According to DFT (r2SCAN), a sheet of HfSSe has an electron affinity of 4.99 eV. At the DFT (PBE) level, a freestanding sheet of ordered Hf0.75Zr0.25Se2 (+0.75% in-plane biaxial strain) shows an electron affinity of 5.00 eV. According to DFT (PBEsol), a sheet of CdI2 has an electron affinity of 3.84 eV. At the DFT (PBEsol) level, a sheet of PbI2 shows an electron affinity of 3.88 eV. According to SCAN, a freestanding sheet of WSSe (+1% in-plane biaxial strain) (remark: doubtful) has an electron affinity of 4.35 eV. At the DFT (r2SCAN) level, a freestanding sheet of RbF (fixed CsF cell) shows an electron affinity of 0.46 eV. At the SCAN level, a sheet of ZnAl2S4 shows an electron affinity of 3.33 eV. According to DFT (PBE), a sheet of Bi2Te3 has an electron affinity of 4.25 eV. According to DFT (r2SCAN), a freestanding sheet of VCrI6 has an electron affinity of 5.38 eV. According to LDA+U, a freestanding sheet of Cd2SnBr6 (fixed Mg2SnBr6 cell) has an electron affinity of 4.10 eV. According to DFT-LDA, a sheet of ZrS2 (-0.75% uniaxial strain along a shortest lattice vector) has an electron affinity of 5.62 eV. According to DFT-LDA, a freestanding sheet of ordered W0.5Mo0.5O2 has an electron affinity of 5.65 eV. According to DFT (PBE), a freestanding sheet of HgI2 (fixed CdI2 cell) has an electron affinity of 4.69 eV. According to DFT (PBE), a freestanding sheet of ordered Hf0.6Zr0.4S2 (uniaxial strain εxx = +1.5%, x ∥ shortest lattice vector) has an electron affinity of 5.16 eV. At the DFT (PBEsol) level, a freestanding sheet of As shows an electron affinity of 3.87 eV. At the DFT (r2SCAN) level, a freestanding sheet of CdBr2 shows an electron affinity of 3.71 eV. At the DFT (r2SCAN) level, a sheet of W3MoS7Te (+2.4% biaxial strain in its plane) (remark: doubtful) shows an electron affinity of 4.13 eV. At the DFT (PBEsol) level, a freestanding sheet of ordered In0.5Ga0.5Te (remark: doubtful) shows an electron affinity of 4.03 eV. According to DFT (r2SCAN), a sheet of GeSc2Se2Te2 (remark: doubtful) has an electron affinity of 5.86 eV. According to DFT (r2SCAN), a freestanding sheet of ZrHfP2Cl2 (remark: doubtful) has an electron affinity of 4.63 eV. At the DFT (PBE) level, a sheet of Sb2SeTe2 (+0.5% biaxial strain in its plane) (remark: doubtful) shows an electron affinity of 4.29 eV. At the DFT (PBEsol) level, a sheet of InSbTe3 (-2% uniaxial strain along a shortest lattice vector) (remark: doubtful: the cells may differ in a second way, such as a distortion that only some of them made, so their differences needn't come from the stated change) shows an electron affinity of 4.42 eV. According to MS2, a freestanding sheet of InGaSSe (-1% in-plane biaxial strain) (remark: doubtful) has an electron affinity of 4.08 eV. At the optB88-vdW level, a freestanding sheet of Bi5SbTe9 shows an electron affinity of 4.63 eV.